* Ba$_3$Au$_4$(100) surface [Immm, No. 71], thickness t = 10.9 Å: HISS (remark: doubtful: it includes the strain energy of another functional's geometry) surface formation energy 0.6 J m-2
* ordered Ta$_{0.2}$Nb$_{0.8}$Mn(101) surface [P4/mmm, No. 123], thickness t = 11.9 Å: DFT-HSE06 (remark: doubtful: it includes the strain energy of another functional's geometry) surface formation energy 3.6 J m-2